Calculated properties

## antimony-tellurium glass (15 at.% Sb and 85 at.% Te)
r²SCAN+rVV10 results
remark: a learned potential made the glass; this method failed its lab check; its conductivities tend to be low
Allen–Feldman thermal conductivity κAF at T = 600 K: 0.151 W/m-K

## amorphous Zn78Ga22 oxide
r²SCAN+rVV10 results
remark: a learned potential made the glass; this method failed its lab check; its conductivities tend to be low
Allen–Feldman thermal conductivity κAF at T = 100 K: 0.467 W/m-K
Allen–Feldman thermal conductivity κAF at T = 150 K: 0.589 W/m-K
Allen–Feldman thermal conductivity κAF at T = 200 K: 0.668 W/m-K
Allen–Feldman thermal conductivity κAF at T = 250 K: 0.720 W/m-K
Allen–Feldman thermal conductivity κAF at T = 400 K: 0.799 W/m-K
Allen–Feldman thermal conductivity κAF at T = 500 K: 0.822 W/m-K

## Hf17Ti16.3O66.7 glass
r²SCAN+rVV10 results
remark: a learned potential made the glass; this method failed its lab check; its conductivities tend to be low
Allen–Feldman thermal conductivity κAF at T = 100 K: 0.405 W/m-K
Allen–Feldman thermal conductivity κAF at T = 150 K: 0.586 W/m-K
Allen–Feldman thermal conductivity κAF at T = 200 K: 0.728 W/m-K
Allen–Feldman thermal conductivity κAF at T = 250 K: 0.833 W/m-K
Allen–Feldman thermal conductivity κAF at T = 400 K: 1.01 W/m-K
Allen–Feldman thermal conductivity κAF at T = 500 K: 1.06 W/m-K

## Hf24Ti9.3O66.7 glass
r²SCAN+rVV10 results
remark: a learned potential made the glass; this method failed its lab check; its conductivities tend to be low
Allen–Feldman thermal conductivity κAF at T = 600 K: 1.06 W/m-K

## arsenic-selenium glass (19 at.% As and 81 at.% Se)
r²SCAN+rVV10 results
remark: a learned potential made the glass; this method failed its lab check; its conductivities tend to be low
Allen–Feldman thermal conductivity κAF at T = 600 K: 0.142 W/m-K

## Si35.8O49.4N14.8 glass
r²SCAN+rVV10 results
remark: a learned potential made the glass; the cells have voids; this method failed its lab check; its conductivities tend to be low
Allen–Feldman thermal conductivity κAF at T = 100 K: 0.442 W/m-K
Allen–Feldman thermal conductivity κAF at T = 150 K: 0.651 W/m-K
Allen–Feldman thermal conductivity κAF at T = 200 K: 0.803 W/m-K
Allen–Feldman thermal conductivity κAF at T = 250 K: 0.917 W/m-K
Allen–Feldman thermal conductivity κAF at T = 400 K: 1.12 W/m-K
Allen–Feldman thermal conductivity κAF at T = 500 K: 1.20 W/m-K

## amorphous In95Si5 oxide
r²SCAN+rVV10 results
remark: a learned potential made the glass; this method failed its lab check; its conductivities tend to be low
Allen–Feldman thermal conductivity κAF at T = 600 K: 0.847 W/m-K

## Ga33.9Sn5.1O61 glass
r²SCAN+rVV10 results
remark: a learned potential made the glass; this method failed its lab check; its conductivities tend to be low
Allen–Feldman thermal conductivity κAF at T = 600 K: 1.03 W/m-K